Compound	Case	Theory	Remark	Ga 2p XPS binding energy shift vs. the mean over Ga atoms in the defect-free film [eV]
melt-quenched amorphous InGaZnO4 (quench rate 270 K/ps)	Ga atom (with a share of the trapped electrons; neighbours O at 1.83, 1.86 and 1.89 Å; nearest metal In at 2.63 Å; 3.99 Å from the defect) at interstitial H (charge -1; as a hydroxyl; nearest metals Ga at 2.2 Å, Ga at 2.3 Å, Ga at 2.6 Å, Zn at 2.7 Å and Ga at 2.8 Å)	LAK ΔSCF on r2SCAN geometries	not checked against measurements; a learned potential made the glass; metals trap two of the electrons, and in HSE06 such forms are almost never as stable as charge +1; includes a lasting rearrangement of the glass; without the cell's charged background, about 0.2 eV higher per unit of positive charge	-0.52